Within DFT (PBEsol), Ca2Ni4AgSb3 in P-4m2 is found to have a volume of 18.6 Å3/atom.
SrCaPd2In4Si2 in C2 was studied in r2SCAN+SOC (remark: doubtful: it includes the strain energy of another functional's geometry), where its formation enthalpy equals -0.50 eV/atom.
Within DFT (PBEsol), BaSn2Te3 in P-3m1 (-1.2% uniaxial strain along [0001]) is found to have a calculated smallest direct gap of 0.518 eV.
Within PET-MAD-S 1.6+D3(BJ) (machine-learned potential), Cs₂SnCl₄I₂ in I4/mmm, tetragonal is found to have a K0 of 14 GPa.
PbSiAs₂ in I-42d, tetragonal was studied in LAK, where its volume equals 27.1 Å3/atom.
TaCrSi₃C₅ in P3m1, trigonal was studied in PET-OMat-S (machine-learned potential), where its isotropic shear modulus μ (Hill approximation) equals 89.09 GPa, its polycrystalline Young's modulus (Hill) equals 230.0 GPa, its elastic stiffness c11 equals 365.4 GPa, its elastic stiffness c12 equals 99.32 GPa, its elastic stiffness c13 equals 102.3 GPa and its elastic stiffness c33 equals 313.0 GPa.
Within PET-OMAD-S (machine-learned potential), LiHg₂InSe₂S₂ in P-4, tetragonal is found to have a volume of 25.4 Å3/atom.
BeHgZn3Se5 in C2 (Imm2 order with 20% unlike pairs) was studied in HSE12 (remark: doubtful: it includes the strain energy of another functional's geometry), where its E − E(Imm2 order, 40% unlike pairs) equals -1.147 meV per atom.
Ba₃NiRu₂Ir₃As₆ in F222, orthorhombic (-1.2% biaxial strain parallel to (100)) was studied in DFT (PBEsol), where its volume equals 20.3 Å3/atom.
Within MS0, Ge₂H₆O₂S in Cmcm, orthorhombic is found to have a calculated smallest direct gap of 3.714 eV.
La₆UO₁₂ in R-3, rhombohedral was studied in DFT (PBEsol), where its calculated Eg equals 2.03 eV.
Within HSE06+D3(BJ), CH2ClI in Pna21 (at 2 GPa) is found to have a calculated Eg of 4.20 eV.